{"compound": "In2Ga2Al3Sb7", "space_group": "R3m", "method": "DFT (LDA)", "calculated VBM–CBM gap [eV]": 0.0}
{"compound": "Na2AlH5", "space_group": "P4/mmm", "system": "+3.6% (110) biaxial strain", "method": "DD-PBE0", "calculated min. direct gap [eV]": 4.544, "median of the energy distribution of optical transitions [eV]": 9.475}
{"compound": "FeZnPb2O6", "space_group": "R3", "system": "-1.5% [0001] uniaxial strain", "method": "DFT-r2SCAN", "mean atomic volume [Å3/atom]": 12}
{"compound": "Rb4F3Br", "space_group": "Pmmm", "method": "DFT-r2SCAN", "enthalpy of formation [eV/atom]": -2.6}
{"compound": "Mg2Y3", "space_group": "P4/mmm", "system": "under 4.5 GPa pressure", "method": "DFT-PBEsol", "remark": "doubtful", "refractive index n (λ = 193 nm)": 1.198}
{"compound": "UAg2Si2", "space_group": "P4/nmm", "method": "DFT-PBEsol", "mean atomic volume [Å3/atom]": 18}
{"compound": "VMo3", "space_group": "Fm-3m", "method": "SG4", "lowest ω_opt(Γ) (< 0 if imaginary) [cm-1]": 225.8, "power reflection coefficient at 589 nm [%]": 61.00, "refractive index n (λ = 589 nm)": 3.970, "optical extinction coefficient at a wavelength of 589 nm": 4.002, "refractive index n (λ = 193 nm)": 0.744, "optical extinction coefficient at a wavelength of 193 nm": 3.077}
{"compound": "BiSbS3", "space_group": "C2/m", "system": "constrained to the BiSbSe3 lattice", "method": "evGW@r2SCAN", "calculated min. direct gap [eV]": 1.769}